## gaseous NbI4, name: niobium tetraiodide
ωB97X-D3(BJ) results
Nb-I distance (center to ligand): 2.579 Å
smallest I-Nb-I angle: 107 degrees
largest I-Nb-I angle: 111 degrees

## a-InGaZnO (In:Ga:Zn = 2:1:1), O atom (bonded to 2 In and 1 Ga at 2.02 to 2.06 Å), defect-free, quenched sample 7
r2SCAN with semicore states results
remark: such values missed their lab check; a learned potential made the glass
quadrupole coupling C_Q of ¹⁷O: 5.70 MHz

## methylated amorphous SiO2 with 2.8 Si-CH3/nm² and 1.4 OH/nm² (model of SiOCH), reaction [C4H10O3P]* + Ru(chd)(CO)3 → [C4H10O3P]Ru(chd)(CO)2* + CO (Ru(chd)(CO)3 = tricarbonyl(1,3-cyclohexadiene)ruthenium) at a full inhibitor layer of butylphosphonic acid (bound by BuPO3H2 + OH* → PC4H10O3* + H2O; 0.7 per nm²), 1.45 nm² cell
r2SCAN+rVV10 results
remark: not checked against measurements; an unconfirmed saddle; one patch of a glass that a learned potential made; the slab may have a lower form
transition-state energy (relative to the separated reactants): 1.91 eV
activation barrier (from the adsorbed state): 2.59 eV

## SiH2I* → SiHI* + H* on the Si-terminated NiSi2(111) surface
rev-vdW-DF2 results
Si-H distance in the transition state (breaking bond): 1.71 Å
magnitude of the transition state's imaginary frequency (rigid slab): 50 cm-1
net Bader charge on the adsorbate in the transition state: -0.36 e
zero-point correction to the forward barrier: -0.06 eV

## TiO2:Sc (rutile, 2 Sc_Ti + 1 V_O in 12 f.u.), lowest arrangement found, stress-free, space group Pm
r2SCAN+rVV10 results
remark: not checked against measurements; the rutile cell can't hold a distortion that may lower it
mean bond length of Sc: 2.094 Å
shortest bond of Sc: 2.061 Å
effective coordination number of Sc: 6
largest displacement of Sc from its ideal site: 0.11 Å
mean bond length of Ti: 1.927 Å
shortest bond of Ti: 1.754 Å

## single gas-phase pair of neutral O and Rh atoms, lowest electronic state found, positive if the Rh end is positive
scalar-relativistic r2SCAN results
dipole moment (1 Å apart): -3.30 D
dipole moment (1.1 Å apart): -1.63 D
dipole moment (1.2 Å apart): -0.84 D
dipole moment (1.3 Å apart): 0.07 D
dipole moment (1.4 Å apart): 0.97 D
dipole moment (1.5 Å apart): 1.82 D

## a-InGaZnO (In:Ga:Zn = 1:3:2), O atom (bonded to 2 Ga and 2 Zn; 2.77 Å from the defect) at an O vacancy holding one H (charge -1; as H on metal; the missing O was bonded to 1 In and 2 Ga; nearest metals Ga at 1.8 Å, Ga at 2.0 Å, Ga at 2.8 Å, In at 3.0 Å and Zn at 3.3 Å)
r2SCAN results
remark: not checked against measurements; a learned potential made the glass; metals trap two of the electrons, and in HSE06 such forms are almost never as stable as charge +1; includes a lasting rearrangement of the glass; without the cell's charged background, about 0.2 eV higher per unit of positive charge; with the core hole its sign may differ
initial-state O 1s binding-energy shift (relative to its element's mean in the defect-free film): 0.21 eV
initial-state O 1s binding-energy shift (relative to the same atom without the defect): -0.37 eV

## ML NbOI2 (NbOI2 structure), at +2% biaxial strain, uniform polarization reversal at fixed lattice, s is the path length over all atoms
r2SCAN+rVV10 results
remark: not checked against measurements
polar displacement of the metals along the metal-oxygen chain axis at s = 0.07 Å: 0.18 Å
polar displacement of the metals along the metal-oxygen chain axis at s = 0.13 Å: 0.14 Å
polar displacement of the metals along the metal-oxygen chain axis at s = 0.21 Å: 0.09 Å
polar displacement of the metals along the metal-oxygen chain axis at s = 0.31 Å: 0.02 Å
polar displacement of the metals along the metal-oxygen chain axis at s = 0.38 Å: 0.00 Å

## cleavage of the RuF2–F bond in gas-phase RuF3
CCSD(T)//ωB97X-D3(BJ) results
remark: not checked against measurements
bond dissociation energy at 0 K: 3.11 eV

## monolayer ZrS2 on monolayer H-MoTe2 in antiparallel AbA AcB stacking, sites lettered from the bottom, anions in capitals, strained to a common lattice
optB86b-vdW results
remark: not checked against measurements; rough, as the gap is nearly or fully closed; sensitive to the choice of valence shells
energy relative to AbA BaC stacking: 69.04 meV per unit cell
interlayer spacing between the facing atomic planes: 3.729 Å

## single gas-phase pair of neutral Be and Ca atoms, lowest electronic state found, relative to the separate atoms
scalar-relativistic PBE0 results
remark: not checked against measurements
interaction energy (1.3 Å apart): 9.588 eV
interaction energy (1.4 Å apart): 7.316 eV
interaction energy (1.5 Å apart): 5.741 eV
interaction energy (1.6 Å apart): 4.558 eV
interaction energy (1.8 Å apart): 2.879 eV
interaction energy (2 Å apart): 1.861 eV

## reaction Si(CH3)(OC(CF3)(CHC(CF3)(O)))* → hfac* + SiCH3* on Cu(111), hfac: hexafluoroacetylacetonate
RPBE//rev-vdW-DF2 results
remark: not checked against measurements
reaction energy (each species adsorbed separately): -0.20 eV

## the gas-phase dissociative electron attachment e⁻ + HfCl2(NMe2) → HfCl2 + NMe2⁻
r2SCAN-D4//ωB97X-D3(BJ) results
remark: not checked against measurements
thermochemical threshold energy at 0 K: 3.75 eV

## the reaction Al(C2H5)Cl* → Al(C2H5)* + Cl* on Al-terminated θ-CuAl2(001)
RPBE//rev-vdW-DF2 results
activation barrier from the adsorbed reactant: 0.35 eV

## F-covered Si(001)-2×1, reaction H2(g) + F* → H* + HF(g) (exchange with a surface group; the two bonds swap partners) at a surface Si atom, 2.36 nm² cell
ωB97M-V//r2SCAN+rVV10 with a CCSD(T) cluster correction results
remark: not checked against measurements
activation barrier (from the adsorbed state): 2.31 eV
transition-state energy (relative to the separated reactants): 2.23 eV
reverse barrier (from the adsorbed products): 1.79 eV
overall barrier (largest rise from any state to a later one, desorption included): 2.31 eV

## 4H-SiC, boron interstitial, 4H polytype, charge +1, atom: Si with 4 C at 1.84 to 1.94 Å and 1 B at 2.21 Å, 2.2 Å from the defect
HSE06 ΔSCF on r2SCAN geometries results
remark: such values missed their lab check; the frozen core may make Si's shifts 10 to 20% too large
core-level Si 2p binding-energy shift (relative to the same site in the perfect crystal): 1.05 eV
core-level Si 2p binding-energy shift (relative to the mean over Si's sites in the perfect crystal): 1.03 eV

## β-Si3N4 (space group P6_3/m), chromium-on-silicon substitution, net spin 2 μB at charge 0 and 3 μB at charge -1
HSE06 results
remark: such values missed their lab check
relaxation energy (charge 0, from the geometry of charge -1): 0.87 eV
Huang Rhys factor (charge 0, from the geometry of charge -1): 12
effective phonon energy (charge 0, along the 0/-1 configuration coordinate): 63 meV
relaxation energy (charge -1, from the geometry of charge 0): 0.87 eV
Huang Rhys factor (charge -1, from the geometry of charge 0): 12
effective phonon energy (charge -1, along the 0/-1 configuration coordinate): 61 meV

## HF-mediated splitting of the Y–O bond in the Y(OH)2(H2O)-OSi(OH)3 cluster model of yttrium silicate in aqueous media, 3 further explicit waters, etchant at 1 mol/L, an alternative to the lowest path found, a path on which the metal first binds the new group
LC-ωPBE-D3(BJ)/SMD//B3LYP-D4 results
remark: this method missed its lab check; the metal has fewer neighbors than in many solids, so may react far more easily than its film; the metal may hold too few waters; ωB97M-V's barriers on metals are below measured ones; forms with a further bridge, which can be much lower, were left out
Gibbs energy barrier at 25 °C (largest rise from the reactants or any minimum reached first): 52.0 kJ/mol

## Ti(0001) with 5.1 Cl per nm² on its terrace, etch step *TiCl + *Cl → TiCl2(g) (the Ti is an adatom, and takes Cl from the terrace), 1.19 nm² cell
rev-vdW-DF2//r2SCAN+rVV10 results
remark: not checked against measurements; its electronic state is in doubt; r2SCAN+rVV10's magnetism here may be an artefact; the open-shell product is less sure; the saddle may be that of another motion
overall barrier (largest rise from any state to a later one, desorption included): 5.00 eV

## subsurface interstitial O under the Si-terminated MnP-type RhSi(011) surface, axes b < a < c, 1.3 O atoms/nm², most stable site up to 2.15 Å deep
RPBE on rescaled rev-vdW-DF2 geometries results
remark: the same calculation in rev-vdW-DF2 missed its lab check on pure metals
absorption energy (O taken from gaseous H2O minus H2, negative if exothermic): 2.40 eV
energy relative to O on the surface: 1.99 eV

## Hf0.5Zr0.5O2:(Y,Ta) in the polar Pca2₁ phase, on 12.5% and 12.5% of cation sites respectively, stress-free, one quasi-random Hf12Zr12Y4Ta4O64 cell
HSE06 results
remark: not checked against measurements
mean optical permittivity: 4.55

## zinc-blende SiGe (space group F-43m), Pt on Si's site, an ordered alloy, net spin 2 μB at charge 0 and 1 μB at charge -1
r2SCAN results
remark: the same atoms are lower as another defect; the spin is unsure; this method missed its lab check
transition level above valence band (0/-1): 0.53 eV
transition level below conduction band (0/-1): 0.24 eV

## gaseous BCl3(NMe3)⁻, doublet, in loosely held pieces, anion of: trichloro(trimethylamine)boron
ωB97X-D3(BJ) results
remark: the ion is at best metastable
Hirshfeld charge on the B atom: -0.12 e
Hirshfeld charge on each Cl atom: -0.26 e
Hirshfeld spin population on the B atom: 0.67
Hirshfeld spin population on each Cl atom: 0.11

## gas-phase dissociative ionization e⁻ + Ru(iPrCp)2 → Ru(iPrCp) + iPrCp⁺ (rearranged) + 2 e⁻
PBE0-D3(BJ)//ωB97X-D3(BJ) results
remark: not checked against measurements
thermochemical threshold energy at 0 K: 12.91 eV